First-principles data

With LDA, we obtain for AgBiGa2Se2 (space group I-4m2) a density of states within about 0.2 eV of the Fermi energy of 0.136 states/eV per atom.
With mBEEF, we obtain for La2PdPt (space group Amm2) (on the lattice of La2PdCu) a density of states within about 0.2 eV of the Fermi energy of 0.738 states/eV per atom and an average electron speed at the Fermi level of 5.124 10⁵ m/s.
Calculations on CoPtW2P4 (space group P-3m1) (on the lattice of CoNiW2P4) with rev-vdW-DF2 yield a density of states within about 0.2 eV of the Fermi energy of 0.294 states/eV per atom.
Calculations on 2H-TaS2 (space group P63/mmc) (+1.5% uniaxial strain along [11-20]) with HSE06+D3(BJ) yield a density of states within about 0.2 eV of the Fermi energy of 0.603 states/eV per atom, a strain energy per atom of 2.336 meV atom⁻¹ and a longitudinal stress in uniaxial tension (+) or compression (−) of 2.849 GPa.
Calculations on Au2SrZr (space group P4/mmm) (with the lattice vectors of SrZrPd2) with r²SCAN yield a density of states within about 0.2 eV of the Fermi energy of 0.868 states/eV per atom.
With r2SCAN+SOC, we obtain for SiSnZn5 (space group P4/mmm) a density of states within about 0.2 eV of the Fermi energy of 0.289 states/eV per atom.
With AM05+SOC, we obtain for Hf2PtW (space group Fm-3m) a density of states within about 0.2 eV of the Fermi energy of 0.295 states/eV per atom.
Calculations on MoMnFeAl (space group P4mm) with HSEsol yield a density of states within about 0.2 eV of the Fermi energy of 0.199 states/eV per atom, an average electron speed at the Fermi level of 3.991 10⁵ m/s, a shear modulus (VRH average) of 163.7 GPa, a VRH Young's modulus of 403.1 GPa, a second-order elastic constant C11 of 500.6 GPa and a second-order elastic constant C12 of 143.8 GPa.
Calculations on PbTa3 (space group P4/mmm) with HISS yield a density of states within about 0.2 eV of the Fermi energy of 0.359 states/eV per atom and an average electron speed at the Fermi level of 4.836 10⁵ m/s.
Calculations on AuInZn (space group F-43m) with GGA-PBEsol yield a density of states within about 0.2 eV of the Fermi energy of 0.340 states/eV per atom, an average electron speed at the Fermi level of 12.56 10⁵ m/s, a shear modulus (VRH average) of 13.77 GPa, a VRH Young's modulus of 39.23 GPa, a second-order elastic constant C11 of 100.8 GPa and a second-order elastic constant C12 of 80.57 GPa.
With r²SCAN, we obtain for β-P2W (biaxially strained by +2% in the (100) plane) a density of states within about 0.2 eV of the Fermi energy of 0.160 states/eV per atom, a strain energy per atom of 15.54 meV atom⁻¹ and an average of the two in-plane principal stresses (tension taken as positive) of 8.165 GPa.
With LDA, we obtain for C2TaV (space group Pmmn) a density of states within about 0.2 eV of the Fermi energy of 0.470 states/eV per atom.
Calculations on BaPtSn2Si (space group I4mm) with GGA-PBEsol yield a density of states within about 0.2 eV of the Fermi energy of 0.300 states/eV per atom.
With HSE03, we obtain for Se2Sn3Te4 (space group P-3m1) a density of states within about 0.2 eV of the Fermi energy of 0.501 states/eV per atom.
Calculations on IrMo2Rh (space group P4/mmm) (+2.4% biaxial strain in (001), no Poisson relaxation) with optB88-vdW yield a density of states within about 0.2 eV of the Fermi energy of 0.587 states/eV per atom, an average electron speed at the Fermi level of 6.324 10⁵ m/s, a strain energy per atom of 33.31 meV atom⁻¹ and an average of the two in-plane principal stresses (tension taken as positive) of 14.13 GPa.
With r²SCAN, we obtain for Ni2Si2Y (space group I4/mmm) (+2% biaxial strain in (110), no Poisson relaxation) a density of states within about 0.2 eV of the Fermi energy of 0.616 states/eV per atom, a strain energy per atom of 11.93 meV atom⁻¹ and an average of the two in-plane principal stresses (tension taken as positive) of 6.048 GPa.
Calculations on NiPdTi4 (space group Cmmm) (with the lattice vectors of Ti4PdAu) with HSE06 yield a density of states within about 0.2 eV of the Fermi energy of 0.620 states/eV per atom.
With WC, we obtain for Cu2PS4 (space group I-42m) a density of states within about 0.2 eV of the Fermi energy of 0.843 states/eV per atom.
Calculations on RhSn2 (space group Fm-3m) (with the lattice vectors of PtSn2) with HSE06 yield a density of states within about 0.2 eV of the Fermi energy of 0.333 states/eV per atom and an average electron speed at the Fermi level of 10.04 10⁵ m/s.
Calculations on Au3In (space group I4/mmm) with SOGGA yield a density of states within about 0.2 eV of the Fermi energy of 0.301 states/eV per atom.
Calculations on Nb2Fe3Co (space group R-3m) with GGA-PBEsol yield a density of states within about 0.2 eV of the Fermi energy of 1.231 states/eV per atom, a DOS spin polarization near EF of 11.51 %, a shear modulus (VRH average) of 119.8 GPa, a VRH Young's modulus of 308.1 GPa, a second-order elastic constant C11 of 424.0 GPa and a second-order elastic constant C12 of 166.3 GPa.
Calculations on Al3Au2Sc2Zn (space group P-4m2) with OFR2 yield a density of states within about 0.2 eV of the Fermi energy of 0.375 states/eV per atom.
With r²SCAN, we obtain for Zn6Zr (space group Fm-3m) (remark: doubtful) a density of states within about 0.2 eV of the Fermi energy of 0.722 states/eV per atom.
With HSE06, we obtain for Cu3Sn4 (space group C2/m) ([100]–[010] shear strain: +1.12%) a density of states within about 0.2 eV of the Fermi energy of 0.312 states/eV per atom, a strain energy per atom of 0.207 meV atom⁻¹ and a shearing stress of 0.304 GPa.
Calculations on ordered W0.5Mo0.5Si2 (space group P4/mmm) with r²SCAN yield a density of states within about 0.2 eV of the Fermi energy of 0.070 states/eV per atom, a free-carrier plasma energy averaged over all directions of 2.473 eV, a basal-plane Drude plasma energy ħω_p of 2.319 eV, an unscreened plasma frequency along c of 2.756 eV, a mean ρ0 × λ over crystal directions of 55.82 10⁻¹⁶ Ω m² and a bulk resistivity × MFP, basal plane of 60.45 10⁻¹⁶ Ω m².
With SCAN, we obtain for Nb3Ru (space group Fm-3m) (pressurized to 15 GPa) a density of states within about 0.2 eV of the Fermi energy of 0.510 states/eV per atom and an average electron speed at the Fermi level of 5.944 10⁵ m/s.
Calculations on AgCoIrNi (space group Pmm2) with vdW-DF-cx yield a density of states within about 0.2 eV of the Fermi energy of 1.426 states/eV per atom, an average electron speed at the Fermi level of 1.979 10⁵ m/s, a DOS spin polarization near EF of -43.19 % and a maximum atom-resolved spin moment of 1.625 μ_B.
Calculations on Hf3N (space group P6_322) with r²SCAN yield a density of states within about 0.2 eV of the Fermi energy of 0.330 states/eV per atom.
With r2SCAN+SOC, we obtain for MnP-type PtSi a density of states within about 0.2 eV of the Fermi energy of 0.232 states/eV per atom.
Calculations on AlNb2W3 (space group R-3m) with GGA-PBEsol yield a density of states within about 0.2 eV of the Fermi energy of 0.514 states/eV per atom, a shear modulus (VRH average) of 101.1 GPa, a VRH Young's modulus of 264.6 GPa, a second-order elastic constant C11 of 401.2 GPa, a second-order elastic constant C12 of 209.8 GPa and a second-order elastic constant C13 of 120.6 GPa.
Calculations on LuCuGa (space group P63/mmc) with GGA-PBEsol yield a density of states within about 0.2 eV of the Fermi energy of 0.517 states/eV per atom, a shear modulus (VRH average) of 59.86 GPa, a VRH Young's modulus of 148.9 GPa, a second-order elastic constant C11 of 206.2 GPa, a second-order elastic constant C12 of 68.56 GPa and a second-order elastic constant C13 of 58.80 GPa.
Calculations on CoPdO2 (space group R-3m) (on the lattice of RhPdO2) with HSE06 yield a density of states within about 0.2 eV of the Fermi energy of 0.097 states/eV per atom.